First-principles data

r2SCAN+D4 gives the (100) surface of tetragonal Ag$_2$InBS$_4$ [I$\bar{4}$] (thickness t = 13.9 Å) a conduction band minimum below the vacuum level of 3.6 eV.